Calculated properties

Co7Ni2 (space group P-31m); r²SCAN; ε_1 at 633 nm: -12; imaginary permittivity ε″ at 633 nm: 19
HfTi2Pd (space group P4mm); r²SCAN; ε_1 at 633 nm: -7.9; imaginary permittivity ε″ at 633 nm: 19
V2Mo6Al (space group C2/m); r²SCAN; ε_1 at 633 nm: -1.4; imaginary permittivity ε″ at 633 nm: 35
WMo2Te2Se2S2 (space group P3m1); r2SCAN+rVV10; ε_1 at 633 nm: 14; imaginary permittivity ε″ at 633 nm: 9.4
Cm (space group Fm-3m); r²SCAN; ε_1 at 633 nm: -7.9; imaginary permittivity ε″ at 633 nm: 22
Y3Ni2Cu (space group P4/mmm); r²SCAN; ε_1 at 633 nm: -2.5; imaginary permittivity ε″ at 633 nm: 8.3
LaMg2Rh2 (space group P4/mbm); r²SCAN; ε_1 at 633 nm: 7.6; imaginary permittivity ε″ at 633 nm: 22
Y4GaSnN (space group Cmcm); r²SCAN; ε_1 at 633 nm: -0.48; imaginary permittivity ε″ at 633 nm: 15
PuFeC2 (space group P4/nmm); r²SCAN; ε_1 at 633 nm: 1.6; imaginary permittivity ε″ at 633 nm: 24
La3Cu2Ga7 (space group R-3m); r²SCAN; ε_1 at 633 nm: -2.6; imaginary permittivity ε″ at 633 nm: 32
CaFe2P2 (space group I4/mmm); r²SCAN; ε_1 at 633 nm: 1.7; imaginary permittivity ε″ at 633 nm: 22
Rh2SbAs (space group P21/m); r²SCAN; ε_1 at 633 nm: 8.0; imaginary permittivity ε″ at 633 nm: 20
La2MgAg4Sn3 (space group P-4m2); r²SCAN; ε_1 at 633 nm: 1.7; imaginary permittivity ε″ at 633 nm: 18
Y2Au2In (space group P4/mbm); r²SCAN; ε_1 at 633 nm: -7.3; imaginary permittivity ε″ at 633 nm: 11
Sr2YIn3 (space group Cmmm); r²SCAN; ε_1 at 633 nm: -6.0; imaginary permittivity ε″ at 633 nm: 22
Pd2Au4Bi3 (space group C2/m); r²SCAN; ε_1 at 633 nm: -1.9; imaginary permittivity ε″ at 633 nm: 22
Zr6AgC4 (space group Cmcm); r²SCAN; ε_1 at 633 nm: 3.9; imaginary permittivity ε″ at 633 nm: 13
Ca3AuO (space group Pm-3m); r²SCAN; ε_1 at 633 nm: -2.1; imaginary permittivity ε″ at 633 nm: 1.2
TaMo3 (space group Immm); r²SCAN; ε_1 at 633 nm: 0.62; imaginary permittivity ε″ at 633 nm: 28
BaNi3Ge2 (space group C2/m); r²SCAN; ε_1 at 633 nm: -3.4; imaginary permittivity ε″ at 633 nm: 11
YScNb2Ge2 (space group P4mm); r²SCAN; ε_1 at 633 nm: 7.2; imaginary permittivity ε″ at 633 nm: 20
ScSnTe3 (space group P21/m); r2SCAN+rVV10; ε_1 at 633 nm: 10; imaginary permittivity ε″ at 633 nm: 9.1
ScTaB3 (space group Cmcm); r²SCAN; ε_1 at 633 nm: 7.5; imaginary permittivity ε″ at 633 nm: 15
IrPtP (space group P21/c); r²SCAN; ε_1 at 633 nm: 6.0; imaginary permittivity ε″ at 633 nm: 31